Computed values

At the DFT (PBEsol) level, Pb₂STe (space group C2/m, no. 12) (ε_[001] = -1.5%, uniaxial) shows a longest S–neighbour distance in the first coordination sphere of 3.098 Å and a mean ε_trans of 0.494 %.

At the PBE+D3 level, Li₂ClBr (space group R3̄m, no. 166) shows a calculated E_gap of 5.01 eV.